First-principles data

- Sc₂Ni₃Si (P6₃/mmc, No. 194): r2SCAN, for the best-conducting or the mean polarisation (remark: above a zero of ε1 at 2.09 eV that is too damped to count) energy of the lowest-lying plasmon mode for the most conducting or the mean polarization 15.83 eV
- NaPtB (Cmce, No. 64): r2SCAN, for the best-conducting or the mean polarisation energy of the lowest-lying plasmon mode for the most conducting or the mean polarization 7.14 eV
- Sc₂WAlC₂ (P6₃/mmc, No. 194): r2SCAN, for the best-conducting or the mean polarisation (remark: above a zero of ε1 at 1.46 eV that is too damped to count) energy of the lowest-lying plasmon mode for the most conducting or the mean polarization 16.85 eV
- LiMgAg (I4mm), wavelength: 350, thickness: 10: PBEsol, for the best-conducting or the mean polarisation energy of the lowest-lying plasmon mode for the most conducting or the mean polarization 8.34 eV
- YGa (Cmcm): r2SCAN+rVV10, for the best-conducting or the mean polarisation energy of the lowest-lying plasmon mode for the most conducting or the mean polarization 13.48 eV
- CaMg₂Ag (Cmcm, No. 63): r2SCAN, for the best-conducting or the mean polarisation energy of the lowest-lying plasmon mode for the most conducting or the mean polarization 9.10 eV
- ZrNiIn (P-62m), wavelength: 633, thickness: 10: r2SCAN+rVV10, for the best-conducting or the mean polarisation energy of the lowest-lying plasmon mode for the most conducting or the mean polarization 14.32 eV
- Heusler Pd2HfSn (Fm-3m): r2SCAN, for the best-conducting or the mean polarisation energy of the lowest-lying plasmon mode for the most conducting or the mean polarization 13.28 eV
- MgHgIn (I4mm, No. 107): r2SCAN, for the best-conducting or the mean polarisation energy of the lowest-lying plasmon mode for the most conducting or the mean polarization 10.26 eV
- CaLuPd₂ (Fm-3m, No. 225), wavelength: 633, thickness: 10: PBEsol, for the best-conducting or the mean polarisation energy of the lowest-lying plasmon mode for the most conducting or the mean polarization 10.35 eV
- Y₃AsS₂ (Immm, No. 71): r2SCAN, for the best-conducting or the mean polarisation energy of the lowest-lying plasmon mode for the most conducting or the mean polarization 2.10 eV
- RbMg2Sb2 (I4/mmm): r2SCAN, for the best-conducting or the mean polarisation (remark: above a zero of ε1 at 0.82 eV that is too damped to count) energy of the lowest-lying plasmon mode for the most conducting or the mean polarization 3.84 eV
- Ba₂NbO₂F₄ (I4/mmm, No. 139): r2SCAN+rVV10, for the best-conducting or the mean polarisation energy of the lowest-lying plasmon mode for the most conducting or the mean polarization 1.70 eV
- BaZn2Si2 (I4/mmm): r2SCAN, for the best-conducting or the mean polarisation (remark: above a zero of ε1 at 0.98 eV that is too damped to count) energy of the lowest-lying plasmon mode for the most conducting or the mean polarization 12.87 eV
- MgPt₂Ga (P4/mmm, No. 123): r2SCAN, for the best-conducting or the mean polarisation energy of the lowest-lying plasmon mode for the most conducting or the mean polarization 18.01 eV
- Ca2Pt2Al (C2/c), wavelength: 633, thickness: 10: PBEsol, for the best-conducting or the mean polarisation energy of the lowest-lying plasmon mode for the most conducting or the mean polarization 11.10 eV
- CaIrN (P42/mmc): r2SCAN+rVV10, for the best-conducting or the mean polarisation energy of the lowest-lying plasmon mode for the most conducting or the mean polarization 13.55 eV
- LuInSn2 (P4/mmm): r2SCAN+rVV10, for the best-conducting or the mean polarisation energy of the lowest-lying plasmon mode for the most conducting or the mean polarization 13.80 eV
- LiMg₂In₂ (Immm, No. 71): r2SCAN, for the best-conducting or the mean polarisation energy of the lowest-lying plasmon mode for the most conducting or the mean polarization 11.48 eV
- InTe₂ (P-3m1, No. 164): r2SCAN, for the best-conducting or the mean polarisation (remark: above a zero of ε1 at 1.43 eV that is too damped to count) energy of the lowest-lying plasmon mode for the most conducting or the mean polarization 15.16 eV
- In₁₁Ta₄F₂₄ (P-1, No. 2), wavelength: 633, thickness: 10: r2SCAN+rVV10, for the best-conducting or the mean polarisation energy of the lowest-lying plasmon mode for the most conducting or the mean polarization 4.00 eV
- HfNbS₄ (P2/m, No. 10), wavelength: 633, thickness: 10: r2SCAN, for the best-conducting or the mean polarisation energy of the lowest-lying plasmon mode for the most conducting or the mean polarization 1.19 eV
- rock salt scandium antimonide: r2SCAN, for the best-conducting or the mean polarisation (remark: above a zero of ε1 at 0.58 eV that is too damped to count) energy of the lowest-lying plasmon mode for the most conducting or the mean polarization 6.99 eV
- MoPtAl (F-43m): r2SCAN, for the best-conducting or the mean polarisation energy of the lowest-lying plasmon mode for the most conducting or the mean polarization 15.98 eV